Computed values

We ran PBEsol on skutterudite CeRu₄Sb₁₂ and found that its largest local moment is 0.39 μB, its J_s is 0.00 T and its E(lowest non-FM order) − E(FM) is -1 meV per magnetic atom.
We ran r2SCAN on hexagonal Ba₅As₃ in P6₃/mcm, #193 (remark: the magnetic order is undecided) and found that its largest local moment is 0.06 μB and its J_s is 0.04 T.
We ran r2SCAN on hexagonal Y₁₀Sn₃Te₃ in P6̄2m, #189 and found that its largest local moment is 0.30 μB, its J_s is 0.08 T, its absolute value of the spin polarization at E_F is 1 % and its E(lowest non-FM order) − E(FM) is 8 meV per magnetic atom.
We ran r2SCAN+rVV10 on triclinic CoSb₃C₈N₈H₂₀F₂₄ in P1, #1 (remark: the magnetic order is undecided) and found that its largest local moment is 1.40 μB, its J_s is 0.04 T and its E(lowest non-FM order) − E(FM) is 0.0 meV per magnetic atom.
We ran r2SCAN on cubic CoIr₇ in Fm3̄m, #225 (remark: the magnetic order is undecided) and found that its largest local moment is 2.28 μB, its J_s is 0.35 T, its absolute value of the spin polarization at E_F is 11 % and its E(lowest non-FM order) − E(FM) is 3 meV per magnetic atom.
We ran r2SCAN on Zn7Ta8WO28 in P1 (remark: the magnetic order is undecided) and found that its largest local moment is 0.83 μB, its J_s is 0.04 T and its E(lowest non-FM order) − E(FM) is 0.0 meV per magnetic atom.
When cubic Cu₃TiS₄ in P4̄3m, #215 is calculated with r2SCAN, the largest local moment is 0.14 μB, the J_s is 0.06 T, the absolute value of the spin polarization at E_F is 60 % and the E(lowest non-FM order) − E(FM) is 4 meV per magnetic atom.
We ran r2SCAN on trigonal Mn₂Fe₃Al₄ in P3̄m1, #164 and found that its largest local moment is 3.29 μB, its J_s is 1.33 T, its absolute value of the spin polarization at E_F is 31 % and its E(lowest non-FM order) − E(FM) is 73 meV per magnetic atom.
We ran r2SCAN on trigonal Ba₃Bi₂RuO₉ in P3̄c1, #165 and found that its largest local moment is 1.63 μB, its J_s is 0.00 T, its absolute value of the spin polarization at E_F is 0.00 % and its E(lowest non-FM order) − E(FM) is -10 meV per magnetic atom.
When LuTi15O32 in P-4m2 is calculated with r2SCANh (remark: the magnetic order is undecided), the largest local moment is 0.20 μB and the J_s is 0.02 T.
We ran r2SCAN on monoclinic Mn₃Ge₅Br₁₆ in Cm, #8 (remark: the magnetic order is undecided) and found that its largest local moment is 4.50 μB, its J_s is 0.08 T and its E(lowest non-FM order) − E(FM) is -3 meV per magnetic atom.
We ran r2SCAN on Fe4Ni5 in I4/mmm and found that its largest local moment is 2.96 μB, its J_s is 1.73 T, its absolute value of the spin polarization at E_F is 56 % and its E(lowest non-FM order) − E(FM) is 17 meV per magnetic atom.
When orthorhombic Mn₂Co₂GaGe in Pmc2₁, #26 is calculated with r2SCAN (remark: the magnetic order is undecided), the largest local moment is 3.48 μB, the J_s is 1.37 T, the absolute value of the spin polarization at E_F is 10 % and the E(lowest non-FM order) − E(FM) is 1 meV per magnetic atom.
When rhombohedral Sc₄S in R3̄m, #166 is calculated with r2SCAN+rVV10, the largest local moment is 0.54 μB, the J_s is 0.00 T, the absolute value of the spin polarization at E_F is 0.00 % and the E(lowest non-FM order) − E(FM) is -4 meV per magnetic atom.
We ran r2SCAN on ScMn4Al8 in I4/mmm and found that its largest local moment is 2.60 μB, its J_s is 0.00 T, its absolute value of the spin polarization at E_F is 0.00 % and its E(lowest non-FM order) − E(FM) is -22 meV per magnetic atom.
When tetragonal Cr₈Hf₇MoF₄₈ in I4/mmm, #139 is calculated with r2SCAN+U (remark: the magnetic order is undecided), the largest local moment is 3.16 μB, the J_s is 0.03 T, the absolute value of the spin polarization at E_F is 12 % and the E(lowest non-FM order) − E(FM) is -10 meV per magnetic atom.